{"formula": "Ta substituting for Ni at the Σ3 (111)[1-10] symmetric tilt grain boundary in CsCl-type NiAl", "case": "1.76 solute atoms per nm²", "xc": "r2SCAN", "remark": "not checked against measurements", "segregation energy from the same sort of site in bulk NiAl (negative if bound) (most stable site) [eV]": -0.72}